| crystal | symmetry | case | method | remark | result |
|---|---|---|---|---|---|
| Ga7AlSb8 | F-43m | electrons | r2SCAN + spin-orbit coupling | The undoped crystal's own electrons and holes change the coefficient by 10 μV/K or more up to 10¹⁸ per cm³ at 600 K and up to 10¹⁹ at 900 K, and the second set's often at heavier doping and lower temperature too. Those values hang on the gap, and on giving electrons and holes the same relaxation time. r2SCAN usually makes a gap too narrow. HSE06 gives these bands a gap of 0.76 eV | Seebeck coefficient at 900 K (doping 1e+18 per cm³) -242 μV/K; Seebeck coefficient at 900 K (doping 1e+19 per cm³) -322 μV/K; Seebeck coefficient at 900 K (doping 1e+20 per cm³) -180 μV/K |
| SrAlGeF | P4/nmm | at 300 K | r2SCAN meta-GGA | - | frequency below which heat is carried in 100 nm grains (50%) 93 cm-1; frequency below which heat is carried in 100 nm grains (90%) 264 cm-1 |
| tin sulfide Sn4S5 | I4/m, tetragonal | - | r2SCAN+rVV10 | - | formation energy -0.4 eV per atom |
| ordered Sr0.25Ca0.75Te | Cmmm, orthorhombic | at 300 K | r2SCAN+rVV10 | - | lattice thermal conductivity (a) 7.5 W/(m K); lattice thermal conductivity (b) 6.9 W/(m K); lattice thermal conductivity (c) 8.1 W/(m K) |
| magnesium nickel tantalum oxide Mg2Ni2Ta2O9 | P-3c1, trigonal | - | r2SCAN+U | - | rms displacement at 298 K (O, c) 0.075 Å; rms displacement at 298 K (O, perpendicular to c) 0.070 Å |
| sodium copper selenide NaCuSe | P4/nmm, tetragonal | - | r2SCAN meta-GGA | - | electronic permittivity 7.16; ionic permittivity 7.38; refractive index 2.68; birefringence 0.275; reflectance below the gap 0.208; electronic polarisability 9.00 Å³ per formula unit |
| ThIrSi3 | I4mm | - | PBEsol + spin-orbit coupling | - | resistivity at 300 K 36 μΩ cm |
| K2NiF4-type Ca2SiO4 | I4/mmm | at 300 K | r2SCAN meta-GGA | - | median free path (heat carriers) 36 nm; median speed (heat carriers) 4.8 km/s; median lifetime (heat carriers) 6.8 ps |
| In2SnS | I-42d | - | r2SCAN + spin-orbit coupling | The undoped crystal's own electrons and holes change the coefficient by 10 μV/K or more up to 10¹⁹ per cm³ at 300 K, up to 10²⁰ at 600 K and up to 10²⁰ at 900 K, and the second set's often at heavier doping and lower temperature too. Those values, of which some even have their sign reversed, hang on the gap, and on giving electrons and holes the same relaxation time. r2SCAN can close a real gap. HSE06 gives these bands a gap of 0.25 eV | undoped Seebeck coefficient (300 K) -60 μV/K; undoped Seebeck coefficient (600 K) -65 μV/K; undoped Seebeck coefficient (900 K) -68 μV/K |
| copper indium gallium sulfide Cu2InGaS4 | I-42m, tetragonal | at 300 K | r2SCAN meta-GGA | - | frequency below which heat is carried in 100 nm grains (50%) 51 cm-1; frequency below which heat is carried in 100 nm grains (90%) 111 cm-1 |
| FeGa2(PO4)3 | C2, monoclinic | - | r2SCAN+U and HSE06 | signs depend on the cell's orientation | piezoelectric stress coefficient (e14) 0.10 C/m²; piezoelectric stress coefficient (e16) -0.17 C/m²; piezoelectric stress coefficient (e21) -0.17 C/m²; piezoelectric stress coefficient (e22) 0.25 C/m²; piezoelectric stress coefficient (e23) -0.01 C/m²; piezoelectric stress coefficient (e25) -0.04 C/m² |
| Cu2ZnSiTe2Se2 | C2, monoclinic | - | r2SCAN meta-GGA | - | vibrational free energy (50 K) 28 meV/atom; vibrational free energy (100 K) 23 meV/atom; vibrational free energy (200 K) 1 meV/atom; vibrational free energy (298 K) -32 meV/atom; vibrational free energy (600 K) -176 meV/atom; vibrational free energy (1000 K) -427 meV/atom |
| magnesium indium antimonide MgInSb | Pnma, orthorhombic | - | r2SCAN and r2SCAN+rVV10 | - | electronic permittivity 27.9; ionic permittivity 29.0; refractive index 5.28; birefringence 1.203; reflectance below the gap 0.465; electronic polarisability 17.9 Å³ per formula unit |
| zinc nickel fluoride ZnNiF4 | Cmmm, orthorhombic | at 300 K | r2SCAN+U | - | cubic forces at classical thermal displacements percent of harmonic 21; four phonon percent of heat carrying phonons scattering 11; tunnelling percent of conductivity 3 |
| HgCdTe2 | P3m1 | - | r2SCAN + spin-orbit coupling | The undoped crystal's own electrons and holes change the coefficient by 10 μV/K or more up to 10¹⁹ per cm³ at 300 K, up to 10¹⁹ at 600 K and up to 10²⁰ at 900 K, and the second set's often at heavier doping and lower temperature too. Those values, of which some even have their sign reversed, hang on the gap, and on giving electrons and holes the same relaxation time. r2SCAN usually makes a gap too narrow. HSE06 gives these bands a gap of 0.34 eV | undoped conductivity over relaxation time (300 K) 0.26 ×10¹⁸ per Ω m s; undoped conductivity over relaxation time (600 K) 0.88 ×10¹⁸ per Ω m s; undoped conductivity over relaxation time (900 K) 1.7 ×10¹⁸ per Ω m s |
| NaPb2IO6 | P2_1/c, monoclinic | mobile holes (h⁺) | r2SCAN + spin-orbit coupling | - | Seebeck coefficient at 300 K (doping 1e+18 per cm³) 701 μV/K; Seebeck coefficient at 300 K (doping 1e+19 per cm³) 503 μV/K; Seebeck coefficient at 300 K (doping 1e+20 per cm³) 306 μV/K; Seebeck coefficient at 300 K (doping 1e+21 per cm³) 119 μV/K |
| AgCuHgGeSe4 | I-4 | - | r2SCAN+rVV10 | - | nearest neighbours (Cu–Se) 2.38 Å; nearest neighbours (Ge–Se) 2.39 Å; nearest neighbours (Ag–Se) 2.61 Å; nearest neighbours (Hg–Se) 2.70 Å |
| intermetallic TaPtGa | F-43m, cubic | - | r2SCAN meta-GGA | - | largest longitudinal e 0.30 C/m²; largest longitudinal d 1.4 pC/N; largest shear d 2.5 pC/N; size of hydrostatic d 0.0 pC/N; largest longitudinal g 6.8 mV m/N; largest thickness coupling k2 0.1 % |
| sulvanite copper niobium sulfide | P-43m, cubic | conduction-band electrons | r2SCAN + spin-orbit coupling | - | Seebeck coefficient at 600 K (doping 1e+18 per cm³) -709 μV/K; Seebeck coefficient at 600 K (doping 1e+19 per cm³) -510 μV/K; Seebeck coefficient at 600 K (doping 1e+20 per cm³) -314 μV/K; Seebeck coefficient at 600 K (doping 1e+21 per cm³) -132 μV/K |
| Ca2CrVO7 | Cm | - | r2SCAN+U and HSE06 | signs depend on the cell's orientation | piezoelectric strain coefficient (d31) 0.9 pC/N; piezoelectric strain coefficient (d32) -1.0 pC/N; piezoelectric strain coefficient (d33) 0.0 pC/N; piezoelectric strain coefficient (d35) 0.4 pC/N |
| hexagonal diamond silicon | - | conduction-band electrons | PBEsol on HSE06 bands | The power factor isn't converged with the carriers' mesh of wavevectors | drift mobility at 300 K (a) 900 cm²/(V s); drift mobility at 300 K (c) 210 cm²/(V s) |
| lanthanum rhodium boride LaRh3B2 | P6/mmm, hexagonal | - | r2SCAN meta-GGA | - | rms displacement along one axis at 298 K (La) 0.086 Å; rms displacement along one axis at 298 K (Rh) 0.076 Å; rms displacement along one axis at 298 K (B) 0.085 Å |
| Sr4Fe2WMoO12 | P-1 | - | r2SCAN+U and PBEsol+U | - | strongest infrared line 231 cm-1; strongest infrared line's intensity 3274 km/mol; total infrared intensity 26357 km/mol; highest polar longitudinal frequency 752 cm-1 |
| RbScS2 | R-3m | at 300 K | r2SCAN meta-GGA | - | frequency below which heat is carried (50%) 61 cm-1; frequency below which heat is carried (90%) 215 cm-1 |